Simulation summary

Calculations on ZrNbFe [No. 59] (superlattice period 2 + 2) with DFT-PBEsol yield a mean distance from Zr to its 14 nearest neighbours of 2.992 Å.